Calculated properties

Compound & Symmetry & Case & Method & Remark & Result \\
\hline
CH$_{3}$C(O)NCH* + O* → CH$_{3}$C(O)NC* + OH* step on the (111) surface of Ir & - & - & rev-vdW-DF2 & this method missed its lab check & activation energy E$_{a}$ (reference: reactants adsorbed separately) 1.47 eV \\
O(2×2)/Ru(0001) surface with hcp-site O at 1/4 ML coverage & - & B atom (bonded to 3 H, and to 3 Ru of the surface) of intact adsorbed BH3, surface coverage 0.99 nm⁻² & r2SCAN+rVV10 & at best metastable, as a reacted form is lower & d$_{min}$(B–H) 1.20 Å; longest B–H bond 1.36 Å; shortest B–Ru bond length to the surface 2.17 Å; maximum B–Ru bond distance to the substrate 2.24 Å; vertical distance above the highest heavy atom of the adsorbate-free surface 0.5 Å \\
surface-hydroxylated m-HfO$_{2}$($\bar{1}$11) (2.3 OH_t and 2.3 OH_br per nm²) & - & C atom (in C8H11O2Si; bonded to 3 H and O; one of 2 alike) of the adsorbed product of the step O-H* + SiPh(OMe)3 → O-SiPh(OMe)2* + MeOH, surface coverage 0.76 nm⁻² & r2SCAN ΔSCF on r2SCAN+rVV10 geometries & its lab check passed, but had no case like this; the product may have lower forms & C 1s BE (vs. E$_{vac}$ of the adsorbate-free surface, one-point calibration to experiment) 291.00 eV \\
the reaction SiI4* → SiI3* + I* on Si-terminated TiSi(210) (axes b < c < a) & - & - & r2SCAN+rVV10//rev-vdW-DF2 & the same calculation in rev-vdW-DF2 missed its lab check; an adsorbate has partly split; it probably has a faster way to split & transition-state energy relative to the adsorbed reactant 0.08 eV \\
Si-doped t-HfO$_{2}$ (P42/nmc, 6.25% Si on cation sites) & - & in-plane lattice fixed to the polar phase's (001) plane at 0% biaxial strain, most stable orientation of this phase, one Hf$_{30}$Si$_{2}$O$_{64}$ special quasirandom structure & r²SCAN & not checked against measurements; the tetragonal cell is distorted, and is tetragonal only on average & pseudocubic short-axis length 4.997 Å; middle pseudocubic lattice parameter 5.048 Å; largest of the three pseudocubic cell lengths 5.298 Å \\
(110)Si/SiO$_{2}$ structure & - & Si atom (bonded to 2 O at 1.64 to 1.68 Å and 2 Si at 2.35 to 2.37 Å; 2.4 Å from the defect's centre; 0.9 Å into the Si from the interface) at a Si vacancy (charge 0; 1.0 Å into the Si from the interface) in a stack & HSE06 ΔSCF & atoms' shifts narrowly missed their lab check; one small model of the interface; atoms move off their sites; the frozen core made Si's shifts 12% too large in test molecules & ΔE$_{B}$(Si 2p) referenced to the mean E$_{B}$ inside the Si without the defect 1.68 eV \\
3C-SiC (F-43m) with Ga on 6.25% of the Si sites (3.0×10²¹ cm⁻³) & - & periodic array of neutral dopants, at the undoped r2SCAN lattice, no spin-orbit coupling & TASK on r2SCAN geometries & not checked against measurements & doped-to-undoped band velocity ratio at the Fermi surface, corrected for supercell band folding 0.96; spectral weight of the unfolded band at the Fermi surface 72 %; Ga-derived fraction of the band at the Fermi level E$_{F}$ 7.5 %; pre-doping band weight on the replaced atom at E$_{F}$ 1.7 % \\
a-InGaZnO$_{4}$ obtained at a quenching rate of 270 K ps⁻¹ & - & metal with a share of the trapped electrons at an O vacancy holding one H (charge -1; with two electrons trapped on metals) & r2SCAN ΔSCF & not checked against measurements; a learned potential made the glass; most sites may ionize in a larger cell; some sites include a lasting rearrangement of the glass; most sites are probably less stable than at charge +1 & 1σ of the Ga 2p CLS (N = 4 sites with Ga as that atom) 0.14 eV \\
clean Ag(111) surface after uptake of 10.4 I atoms/nm² & - & removal of one surface atom as AgI(g), periodic surface cell, 0.86 nm² in area & r2SCAN+rVV10 & not checked against measurements; a rebuilt layer, which a real surface needn't reach; an upper bound & lowest-energy removal cost among the sites examined, any ligands taken off the surface 2.55 eV \\
wurtzite GaN & P63mc & Br on N's site, charge +2, no free-carrier scattering, 1e20 defects/cm³ & r2SCAN + T-matrix and Boltzmann transport & this method missed its lab check on dopants that give free carriers; the defect's scattering is probably a little low & average rate of phonon scattering by defects at 1 THz from bond-stiffness changes alone 0.053 ns⁻¹; average rate of phonon scattering by defects at 1.5 THz from bond-stiffness changes alone 0.31 ns⁻¹; average rate of phonon scattering by defects at 2 THz from bond-stiffness changes alone 1.2 ns⁻¹; average rate of phonon scattering by defects at 3 THz from bond-stiffness changes alone 50 ns⁻¹; average rate of phonon scattering by defects at 4 THz from bond-stiffness changes alone 91 ns⁻¹; average rate of phonon scattering by defects at 6 THz from bond-stiffness changes alone 79 ns⁻¹ \\
a-InGaZnO (In:Ga:Zn = 3:1:1) & - & O atom (neighbours Zn at 1.95 Å (which has 4 O), In at 2.08 Å (4 O), In at 2.20 Å (6 O), Zn at 2.22 Å (5 O); 2.69 Å from the defect) at an O vacancy holding one H (charge +1; as H on metal; the missing O was bonded to 1 In and 3 Zn; nearest metals In at 2.0 Å, Zn at 2.1 Å, Zn at 2.2 Å, Zn at 2.7 Å and Zn at 3.2 Å) & LAK ΔSCF on r2SCAN geometries & not checked against measurements; a learned potential made the glass; without the cell's charged background, about 0.2 eV higher per unit of positive charge & O 1s XPS binding energy shift vs. the mean over O atoms in the defect-free film 0.06 eV \\
bcc Mo(211) roughened by 0.5 monolayer of its own atoms on random lattice sites and then with 4.1 Cl atoms per nm², deposited at random and annealed & - & average of 2 samples, 146 Å² surface supercell & r²SCAN & - & mean Mo-Cl bond length at the interface with the substrate, added-atom bonds only 2.56 Å \\